DFT results

crystal & space group & case & functional & remark & result \\
\hline
rhombohedral Ga₄AlN₂Sb₃ & R3m & - & r2SCAN & - & formation energy 0.11 eV/atom \\
tetragonal WMoGe₄ & P4/mmm & - & PBEsol & - & density of states within about 0.4 eV of the Fermi level 0.261 states/eV per atom \\
rhombohedral Sr₂PtAl & R3m & -2% uniaxial strain along [11-20] & r2SCAN & - & lattice constant a 4.364 Å; lattice constant c 25.19 Å; density 4.853 g/cm³; mean distance to the nearest neighbour 2.887 Å; shortest distance from Al to its first shell of neighbours 2.489 Å; longest distance from Al to its first shell of neighbours 2.514 Å \\
monoclinic HgZnCdSe₃ & Cc & -1% uniaxial strain along [010] & PET-OMat-S (machine-learned potential) & without LO-TO splitting & highest zone-center phonon frequency 196 cm-1 \\
TaV2SiC4 & P3m1 & +1% biaxial strain in the (10-10) plane & r²SCAN+SOC & - & density of states within about 0.2 eV of the Fermi level 0.585 states/eV per atom; energy relative to the unstrained cell 2.848 meV/atom; mean in-plane stress, positive in tension 3.787 GPa \\
monoclinic ScBi₃Se₄Te₂ & Cm & - & DD-PBE0 & - & calculated band gap 1.00 eV \\
AlB2-type hafnium diboride & - & +2.25% biaxial strain in the (10-10) plane, other dimensions held & r²SCAN+D3(BJ)+SOC & - & density of states within about 0.2 eV of the Fermi level 0.094 states/eV per atom; energy relative to the unstrained cell 19.74 meV/atom; mean in-plane stress, positive in tension 13.69 GPa \\
monoclinic Ba₃SrAg₄Se₆ & Cm & -0.5% biaxial strain in the (100) plane & r2SCAN & - & volume 27.8 Å³/atom \\
monoclinic GeSi₃ & Cc & +3% uniaxial strain along [100] & r2SCAN & - & volume 19.3 Å³/atom \\
BaSiO3 & R-3m & -1.2% biaxial strain in the (11-20) plane & r2SCAN & without LO-TO splitting & highest zone-center phonon frequency 823 cm-1 \\
tetragonal Ag₈Al & I4/mmm & +1.5% biaxial strain in the (110) plane & mBEEF & - & density of states within about 0.2 eV of the Fermi level 0.271 states/eV per atom \\
tetragonal TiAgAu & I4mm & - & rev-vdW-DF2 & - & net magnetic moment 0.13 μB/atom \\
Cs2ZnF5 & P4/mmm & +2% biaxial strain in the (001) plane, other dimensions held & HSE06 & without LO-TO splitting & highest zone-center phonon frequency 463 cm-1 \\
monoclinic Sn₂TaSe₄Te₂ & C2/m & - & MS-B86bl & - & density of states within about 0.2 eV of the Fermi level 0.478 states/eV per atom \\
trigonal Ta₃Zr₂CN₄ & P3m1 & - & r2SCAN & - & resistivity from phonons at 300 K (in the basal plane) 38.13 μΩ cm; resistivity from phonons at 300 K (along c) 511.6 μΩ cm; electron-phonon coupling constant λ 0.673; electrons' mean free path at 300 K 2.883 nm \\
tetragonal TiCoSi & P4/nmm & - & r²SCAN+rVV10 & - & density of states within about 0.2 eV of the Fermi level 0.743 states/eV per atom \\